{"formula": "YbCuSb", "sg": "P63/mmc", "xc": "DFT-r2SCAN", "reflectivity at 450 nm [%]": 52, "reflectivity at 550 nm [%]": 54, "reflectivity at 633 nm [%]": 49, "reflectivity at 650 nm [%]": 47}